First-principles data

The (100) surface of GaAl2As3 (space group Pmn21) (6.0 Å film) was studied in DFT-PBEsol, where its surface energy equals 0.8 J/m2.

The (100) facet of orthorhombic IrV5 (space group Cmmm) (4.3 Å slab) was studied in DFT-PBEsol, where its surface energy equals 3.0 J/m2.

The (010) facet of orthorhombic Ga2O3 (space group Pbcn) (10.0 Å slab) was studied in TM (remark: doubtful: it includes the strain energy of another functional's geometry), where its surface energy equals 1.8 J/m2.

The (110) facet of orthorhombic Ag3PTe4 (space group Pmn21) (11.3 Å slab) was studied in r²SCAN+SOC (remark: doubtful: it includes the strain energy of another functional's geometry), where its surface energy equals 0.1 J/m2.